{"compound": "rock salt GaN with Zn on 4.17% of the cation sites and Ge on 4.17% of the cation sites", "system": "stress-free, one quasi-random Ga44Zn2Ge2N48 cell", "method": "GGA-PBEsol", "remark": "the same calculation in r2SCAN+rVV10 missed its lab check", "energy relative to the wurtzite-type (B4) structure [meV per formula unit]": 842.0}